Computed values

- 4H-zinc selenide: PBE0 theoretical energy gap 2.98 eV; vs observed: ZnSe (F-43m): band gap 2.7 eV (p-type)
- Tl2O, sheet, two layers, parallel, Tl over Tl: HSE06@PBE theoretical energy gap 1.12 eV
- TaWN in P3m1, trigonal, (3+3) SL: PBEsol theoretical energy gap 0.00 eV
- AlGaAsP in Pmm2, orthorhombic, (2+2) SL: HSE06@PBE theoretical energy gap 2.17 eV